Computed values

According to scalar-relativistic Hartree-Fock, an isolated neutral As–Br atom pair (lowest electronic state found, relative to the separated-atom limit) (remark: not checked against measurements) has an interaction potential at an internuclear distance of 1.2 Å of 60.93 eV, an interaction potential at an internuclear distance of 1.3 Å of 40.19 eV, an interaction potential at an internuclear distance of 1.4 Å of 26.02 eV, an interaction potential at an internuclear distance of 1.5 Å of 16.37 eV, an interaction potential at an internuclear distance of 1.6 Å of 9.871 eV and an interaction potential at an internuclear distance of 1.8 Å of 2.702 eV.
According to scalar-relativistic PBE0, an isolated neutral Sn–Pb atom pair (lowest electronic state found, relative to the separated-atom limit) (remark: not checked against measurements) has an interaction potential at an internuclear distance of 0.9 Å of 560.3 eV, an interaction potential at an internuclear distance of 1 Å of 356.2 eV and an interaction potential at an internuclear distance of 1.1 Å of 226.9 eV.
At the scalar-relativistic r2SCAN level, an isolated neutral Zr–Ru atom pair (lowest electronic state found, relative to the separated-atom limit) (remark: not checked against measurements) shows an interaction potential at an internuclear distance of 0.3 Å of 10507.7 eV, an interaction potential at an internuclear distance of 0.35 Å of 7142.6 eV, an interaction potential at an internuclear distance of 0.4 Å of 5068.7 eV, an interaction potential at an internuclear distance of 0.45 Å of 3554.2 eV, an interaction potential at an internuclear distance of 0.5 Å of 2558.4 eV and an interaction potential at an internuclear distance of 0.6 Å of 1438.3 eV.
At the scalar-relativistic MP2 level, an isolated neutral Li–Ga atom pair (lowest electronic state found, relative to the separated-atom limit) (remark: not checked against measurements) shows an interaction potential at an internuclear distance of 2.2 Å of -0.409 eV.
According to scalar-relativistic MP2, an isolated neutral C–Sc atom pair (lowest electronic state found, relative to the separated-atom limit) (remark: not checked against measurements) has an interaction potential at an internuclear distance of 0.8 Å of 61.65 eV, an interaction potential at an internuclear distance of 0.9 Å of 34.50 eV, an interaction potential at an internuclear distance of 1 Å of 18.82 eV, an interaction potential at an internuclear distance of 1.1 Å of 9.811 eV, an interaction potential at an internuclear distance of 1.2 Å of 4.534 eV and an interaction potential at an internuclear distance of 1.3 Å of 1.303 eV.
According to scalar-relativistic LDA, an isolated neutral Ar–As atom pair (lowest electronic state found, relative to the separated-atom limit) (remark: not checked against measurements) has an interaction potential at an internuclear distance of 3 Å of 0.039 eV, an interaction potential at an internuclear distance of 3.25 Å of -0.027 eV and an interaction potential at an internuclear distance of 3.5 Å of -0.044 eV.
At the scalar-relativistic ωB97M-V level, an isolated neutral Rb–Bi atom pair (lowest electronic state found, relative to the separated-atom limit) (remark: not checked against measurements) shows an interaction potential at an internuclear distance of 0.8 Å of 721.9 eV, an interaction potential at an internuclear distance of 0.9 Å of 450.4 eV and an interaction potential at an internuclear distance of 1 Å of 289.5 eV.
At the scalar-relativistic r2SCAN level, an isolated neutral Ga–Te atom pair (lowest electronic state found, relative to the separated-atom limit) (remark: not checked against measurements) shows an interaction potential at an internuclear distance of 0.8 Å of 468.0 eV, an interaction potential at an internuclear distance of 0.9 Å of 284.5 eV, an interaction potential at an internuclear distance of 1 Å of 174.5 eV, an interaction potential at an internuclear distance of 1.1 Å of 109.1 eV, an interaction potential at an internuclear distance of 1.2 Å of 69.48 eV and an interaction potential at an internuclear distance of 1.3 Å of 44.62 eV.
At the scalar-relativistic CCSD(T) level, an isolated neutral Kr–Os atom pair (lowest electronic state found, relative to the separated-atom limit) (remark: not checked against measurements; lacks spin-orbit coupling, which matters here) shows an interaction potential at an internuclear distance of 3.25 Å of 0.103 eV.
According to scalar-relativistic r2SCAN, an isolated neutral Li–Br atom pair (lowest electronic state found, relative to the separated-atom limit) (remark: not checked against measurements) has an interaction potential at an internuclear distance of 0.35 Å of 637.9 eV, an interaction potential at an internuclear distance of 0.4 Å of 470.3 eV, an interaction potential at an internuclear distance of 0.45 Å of 350.6 eV, an interaction potential at an internuclear distance of 0.5 Å of 262.5 eV, an interaction potential at an internuclear distance of 0.6 Å of 150.8 eV and an interaction potential at an internuclear distance of 0.7 Å of 91.27 eV.
At the scalar-relativistic r2SCAN level, an isolated neutral O–Cl atom pair (lowest electronic state found, relative to the separated-atom limit) (remark: not checked against measurements) shows an interaction potential at an internuclear distance of 0.8 Å of 68.25 eV, an interaction potential at an internuclear distance of 0.9 Å of 35.55 eV, an interaction potential at an internuclear distance of 1 Å of 17.32 eV, an interaction potential at an internuclear distance of 1.1 Å of 7.259 eV, an interaction potential at an internuclear distance of 1.2 Å of 1.799 eV and an interaction potential at an internuclear distance of 1.3 Å of -1.057 eV.
At the scalar-relativistic PBE0 level, an isolated neutral Li–Ca atom pair (lowest electronic state found, relative to the separated-atom limit) (remark: not checked against measurements) shows an interaction potential at an internuclear distance of 0.7 Å of 79.81 eV, an interaction potential at an internuclear distance of 0.8 Å of 54.71 eV, an interaction potential at an internuclear distance of 0.9 Å of 37.43 eV, an interaction potential at an internuclear distance of 1 Å of 25.53 eV, an interaction potential at an internuclear distance of 1.1 Å of 17.54 eV and an interaction potential at an internuclear distance of 1.2 Å of 12.28 eV.
At the scalar-relativistic ωB97M-V level, an isolated neutral Cl–Hf atom pair (lowest electronic state found, relative to the separated-atom limit) (remark: not checked against measurements) shows an interaction potential at an internuclear distance of 0.3 Å of 7160.8 eV, an interaction potential at an internuclear distance of 0.35 Å of 4780.6 eV, an interaction potential at an internuclear distance of 0.4 Å of 3310.1 eV, an interaction potential at an internuclear distance of 0.45 Å of 2333.7 eV, an interaction potential at an internuclear distance of 0.5 Å of 1668.5 eV and an interaction potential at an internuclear distance of 0.6 Å of 907.7 eV.
According to scalar-relativistic MP2, an isolated neutral Cd–Sn atom pair (lowest electronic state found, relative to the separated-atom limit) (remark: not checked against measurements) has an interaction potential at an internuclear distance of 0.9 Å of 426.2 eV, an interaction potential at an internuclear distance of 1 Å of 277.2 eV, an interaction potential at an internuclear distance of 1.1 Å of 181.5 eV, an interaction potential at an internuclear distance of 1.2 Å of 117.0 eV, an interaction potential at an internuclear distance of 1.3 Å of 75.12 eV and an interaction potential at an internuclear distance of 1.4 Å of 48.37 eV.
According to scalar-relativistic PBE0, an isolated neutral Si–V atom pair (lowest electronic state found, relative to the separated-atom limit) (remark: not checked against measurements) has an interaction potential at an internuclear distance of 0.45 Å of 938.2 eV, an interaction potential at an internuclear distance of 0.5 Å of 697.0 eV, an interaction potential at an internuclear distance of 0.6 Å of 414.9 eV, an interaction potential at an internuclear distance of 0.7 Å of 266.0 eV, an interaction potential at an internuclear distance of 0.8 Å of 172.9 eV and an interaction potential at an internuclear distance of 0.9 Å of 107.8 eV.
According to scalar-relativistic MP2, an isolated neutral Lu–Au atom pair (lowest electronic state found, relative to the separated-atom limit) (remark: not checked against measurements) has an interaction potential at an internuclear distance of 1.4 Å of 43.53 eV, an interaction potential at an internuclear distance of 1.5 Å of 26.93 eV, an interaction potential at an internuclear distance of 1.6 Å of 15.95 eV, an interaction potential at an internuclear distance of 1.8 Å of 4.055 eV, an interaction potential at an internuclear distance of 2 Å of -1.096 eV and an interaction potential at an internuclear distance of 2.2 Å of -3.261 eV.